Simulation summary

beta-Si3N4, Rh incorporated on the Si sublattice (Rh_{Si}), net spin moment: 0 μB for charge -3, 1 μB for charge -4
functional: DD-r2SCAN
remark: one charge is never the lowest (negative U); the spin is unsure; an unsure charge correction
mass-weighted displacement ΔQ between the charge states (-3/-4): 3.00 amu^½ Å
largest displacement of an atom between the charge states (-3/-4): 0.25 Å

bare (100)-oriented germanium surface with asymmetric dimers in a primitive (2×2) pattern, reacted SiCl4 (split into Cl3Si (on Ge) and Cl (on Ge)), adsorbed at a surface density of 0.78 × 10¹⁴ per cm²
functional: r2SCAN on r2SCAN+rVV10 geometries
remark: other products may be lower
shift of the vacuum level by the adsorbate (relative to the adsorbate-free surface): 0.43 eV

isolated neutral B–Ti atom pair, putative electronic ground state
functional: scalar-relativistic r2SCAN
highest occupied orbital energy (0.35 Å apart): -4.46 eV
highest occupied orbital energy (0.4 Å apart): -3.88 eV
highest occupied orbital energy (0.45 Å apart): -2.82 eV
highest occupied orbital energy (0.5 Å apart): -2.01 eV
highest occupied orbital energy (0.6 Å apart): -1.29 eV
highest occupied orbital energy (0.7 Å apart): -1.23 eV

the reaction AlH2Cl* → AlH2* + Cl* on Mo(110)
functional: RPBE//rev-vdW-DF2
remark: this method puts whole depositions too far uphill
reaction energy (each species adsorbed separately): 0.08 eV

an isolated pair of neutral Xe and Ir atoms, lowest electronic state found, relative to the separate atoms
functional: scalar-relativistic PBE0
remark: not checked against measurements; lacks spin-orbit coupling, which matters here
interaction energy (2 Å apart): 3.290 eV
interaction energy (2.2 Å apart): 0.880 eV
interaction energy (2.4 Å apart): 0.232 eV
interaction energy (2.6 Å apart): 0.131 eV
interaction energy (2.8 Å apart): -0.057 eV

anatase TiO2 (I41/amd), Fe on Ti's site, charge +1, spin 3/2, about D2d symmetry, nucleus: Ti with 6 O at 1.91 to 2.01 Å, 3.8 Å from the atom with the most spin, mean of 4 alike
functional: HSE
remark: not checked against measurements; a lower, rearranged state exists
quadrupole coupling eQVzz/h of ⁴⁷Ti: 16.8 MHz
field-gradient asymmetry η: 0.08

substitutional arsenic impurity on a host site 0.8 Å below the stepped (10-15) face of ruthenium
functional: rev-vdW-DF2
height of As above the clean surface's top atoms: -0.60 Å
displacement of As from the lattice site: 0.26 Å
distance from As to the nearest Ru: 2.63 Å
Bader charge of As: -0.10 e
largest displacement of a host atom: 0.07 Å

Cu2O(100) with 5.6×10¹⁴ cm⁻² bridging OH (copper native oxide model), reaction Ru(EtCp)2 → C14H17Ru* + H* (by C-H scission, and then H2O leaves to the gas; Ru(EtCp)2 = bis(ethylcyclopentadienyl)ruthenium) at a full inhibitor layer of aniline (bound by aniline + OH* → C6H6N* + H2O; 4.2 per nm²), less one molecule per cell,, 1.43 nm² of surface per supercell
functional: HSE06-D3(BJ)//r2SCAN+rVV10
remark: not checked against measurements; an unconfirmed saddle
transition-state energy (relative to the separated reactants): 0.58 eV
activation barrier (from the adsorbed state): 1.43 eV
shift of the transition-state energy by the inhibitor (inhibited less uninhibited surface, each at its best site): 0.13 eV

perovskite SrTiO3 supercell of 4 formula units with 1 Ti replaced by In and another 1 by Ta, zero-stress geometry in P1, lowest-energy atomic arrangement found, axes chosen so that apc ≤ bpc ≤ cpc
functional: GGA-PBEsol
remark: the same calculation in PBEsol on the r2SCAN+rVV10 structure missed its lab check
optical permittivity along a: 5.10
optical permittivity along b: 5.12
optical permittivity along c: 5.17

bare Co(0001) slab, MoO2Cl2 adsorbed on a full inhibitor layer of ethanol (bound by EtOH → C2H5O* + ½ H2; 5.4 per nm²), less one molecule per cell,, 1.47 nm² of surface per supercell
functional: r2SCAN+rVV10
remark: the reference layer relaxed to a lower form
shortest distance from the molecule's Mo to the surface's Co: 2.52 Å
height of the precursor's Mo above the undisturbed layer's top heavy atom: -1.6 Å
net Bader charge of the adsorbed molecule: -1.49 e

HfZrO4 (Pc), interstitial H, polar orthorhombic phase, Hf and Zr in alternate (001) planes, charge -1, C1 symmetry, local vibrational mode: the 3rd highest of 3
functional: RPBE at r2SCAN's lattice
harmonic wavenumber (96-site cell, one k-point): 1058 cm-1

N_O in amorphous In-Ga-Zn-O (In:Ga:Zn = 3:2:1), O site with Zn–O = 2.01 Å and In–O = 2.04, 2.10 Å before defect formation
functional: HSE06 (relaxed in HSE06)
remark: a learned potential made the glass; not checked against measurements, and a related check on crystals missed; the RPA puts such levels lower in energy; one site in one model
transition level below conduction band (+1/-1): 0.81 eV

dangling bond of a carbon antisite (top-layer silicon site, bonded to three carbon atoms) near the polar-face 4H-SiC–SiO2 interface of model 4, 0.9 Å into the 4H-SiC from interface 1, the Si face, (0001), of 4H-SiC against SiO2, total charge +1, reaction: C-H + H on an anion → bare C + H2
functional: HSE06 + transition-state theory with a kT/h prefactor
remark: one path at one site in one model; this method missed its lab check
log10 of the zero-point-corrected reverse rate per second (at 125 °C): 0.9
log10 of the zero-point-corrected reverse rate per second (at 400 °C): 6.0

gas-phase reaction MoOCl3 → MoCl3 + O
functional: a collision-limit estimate on ωB97M(2)//PBE0-D3(BJ) with Lindemann falloff
remark: not checked against measurements
log10 of an upper bound on the rate constant in s⁻¹ (300 °C, in 100 Pa of N2): -39.0

CaF2 (Fm-3m), As on Ca's site
functional: r2SCAN with HSE06 band edges
remark: such peaks were too low in GaN
emission peak if radiative (hole capture at charge 0): 3.44 eV

the aqueous cleavage of the Ti-O bond of Ti(OH)3-OTi(OH)3 (a cluster model of TiO2) by HF2⁻, 3 further explicit waters, etchant at 1 mol/L, a path on which the metal first binds the new group
functional: r2SCAN-D4/SMD//B3LYP-D4
remark: this method missed its lab check; includes the metal's uptake of water; the metal may hold too few waters; forms with a further bridge, which can be much lower, were left out
Gibbs energy of the third intermediate relative to the separated reactants (with the bond whole and a new group other than water on the metal, 25 °C): -29.1 kJ/mol
Gibbs energy of the fourth transition state relative to the separated reactants (Ti-O breaks, 25 °C): -16.2 kJ/mol
Gibbs energy of the product complex relative to the separated reactants (25 °C): -32.9 kJ/mol

gas-phase reaction TiCp(NMe2)3 + HF → TiCpF(NMe2)2 + HNMe2
functional: PBE0-D3(BJ)
magnitude of the transition state's imaginary frequency: 123 cm-1
F-H distance in the transition state (breaking bond): 1.335 Å
Ti-N distance in the transition state (breaking bond): 2.143 Å
N-H distance in the transition state (forming bond): 1.117 Å
Ti-F distance in the transition state (forming bond): 2.874 Å

gaseous SiCl2(SH), name: dichloro(sulfanyl)silicon
functional: binary-encounter-Bethe (BEB) theory on Hartree-Fock orbitals with an ωB97M-V threshold
remark: not checked against measurements
peak total electron-impact ionization cross section: 12.7 Å²
electron energy at the peak of the ionization cross section: 66 eV

Co native oxide surface model: wurtzite CoO(0001), 5.7 OH/nm², all bridging, full inhibitor layer of acetylacetone (enol) (bound by Hacac + OH* → C5H7O2* + H2O), 2.8 molecules per nm² in a 1.40 nm² surface cell
functional: r2SCAN+rVV10
highest occupied level of the slab (relative to vacuum): -2.84 eV
lowest unoccupied level of the slab (relative to vacuum): -1.88 eV

hydrolysis of the Si-Si bond in Si(SiH3)(OH)2-SiH3 (a cluster model of silicon) in aqueous solution, 3 additional explicit water molecules, pure water, direct pathway without an adduct
functional: PBE0-D3(BJ)/SMD//B3LYP-D4
remark: this method missed its lab check; the change with temperature is unreliable
log10 of the Eyring rate per bond in s⁻¹ (80 °C, in pure water): -0.8
log10 of the Eyring rate per bond in s⁻¹ (160 °C, in pure water): 0.1

polar orthorhombic (Pca21) HfO2 with Sc on 3.12% of the cation sites and Nb on 3.12% of the cation sites, σ = 0, Hf30ScNbO64 SQS (one configuration), homogeneous P reversal through Pbcm, O anions traversing the metal planes
functional: HSE06 on r2SCAN+rVV10 geometries
calculated band gap (at the transition state): 4.80 eV

Σ41 (910)[001] symmetric tilt grain boundary in fcc Al
functional: r²SCAN
remark: may depend on the cell's size
radius of the largest interstitial hole, to the nearest nucleus: 2.33 Å

gaseous MgCl(SH), name: chloro(sulfanyl)magnesium
functional: ωB97X-D3(BJ)
zero-point energy: 0.274 eV

surface step CH2CH(O)CHC* + O* → CHCH(O)CHC* + OH* on the (111) face of iridium
functional: rev-vdW-DF2
remark: this method missed its lab check; a much lower path may exist
activation barrier from the separately adsorbed reactants: 1.50 eV

GaN(000-1) surface with hydrogen adatoms, neutral O atom on N's site, 0.75 ML H coverage, 1.05 nm² surface cell
functional: r2SCAN+rVV10
remark: the polar slab has an unscreened field
Bader charge of the O atom (in the top atomic layer (a covered site)): -1.31 e
Bader charge of the O atom (in the third atomic layer): -1.35 e
Bader charge of the O atom (in the fifth atomic layer): -1.35 e

NiAl (Pm-3m, No. 221), Hf diffusing by the vacancy mechanism, Al-site species + V_Al pair, chemical-potential range cut off by elemental precipitation or spontaneous vacancies, stability against other compounds not imposed
functional: PBEsol on r2SCAN geometries
remark: the same calculation in r2SCAN missed its lab check; an upper bound; diffusion in real samples may be far faster
activation energy of diffusion with equilibrium vacancies (Ni-rich): 2.59 eV
activation energy of diffusion with equilibrium vacancies (Al-rich): 3.71 eV

amorphous In-Ga-Zn oxide (In:Ga:Zn = 2:2:1), Ga atom (bonded to 4 O at 1.84 to 1.87 Å) (the higher in coupling of 2 such), defect-free, quenched sample 8
functional: r²SCAN
remark: such values missed their lab check; a learned potential made the glass; the sign means little, as η is near 1
quadrupole coupling C_Q of ⁷¹Ga: 12.2 MHz
field-gradient asymmetry η: 0.97

reaction 1/2 [RhCl3]2(g) + 3 SiH2Cl2(g) → Rh(s) + 3 SiHCl3(g) + 3/2 H2(g)
functional: rev-vdW-DF2
remark: this method missed its lab check, putting depositions too far uphill
electronic reaction energy: -4.18 eV
reaction free energy with each gas at 1 bar (200 °C): -4.54 eV
reaction free energy with each gas at 1 bar (300 °C): -4.61 eV
reaction free energy with each gas at 1 bar (400 °C): -4.67 eV

B3 AlP, H incorporated on the P sublattice (H_{P}), q = +2, H relaxed off-site, no electron–phonon scattering
functional: r2SCAN + T-matrix and Boltzmann transport
remark: this method missed its lab check on dopants that give free carriers; the defect's scattering is probably a little low
lattice thermal conductivity at 300 K (1e17 defects/cm³): 105 W/(m K)
lattice thermal conductivity at 300 K (1e18 defects/cm³): 103 W/(m K)
lattice thermal conductivity at 300 K (1e19 defects/cm³): 85.5 W/(m K)
lattice thermal conductivity at 300 K (1e20 defects/cm³): 40.8 W/(m K)
lattice thermal conductivity at 300 K (1e21 defects/cm³): 13.4 W/(m K)

the aqueous equilibrium [WO(OH)(H2O)4]²⁺ ⇌ [WO(OH)2(H2O)3]⁺ + H⁺
functional: PBE0-D3(BJ)/SMD//B3LYP-D4 with 12 explicit outer waters
remark: the same calculation in ωB97M-V/SMD missed its lab check; the method's mean absolute error on like measurements is 2.2 log units
pKa at 25 °C: -0.4

W (Im-3m), in compression along [111], other stresses relaxed
functional: RPBE
remark: past the first instability in r2SCAN
true compressive stress (at 30% compressive strain): 504.7 GPa

gaseous SbH(NH2), name: amidohydridoantimony
functional: ωB97M-V//ωB97X-D3(BJ)
remark: not checked against measurements
adiabatic ionization energy: 7.25 eV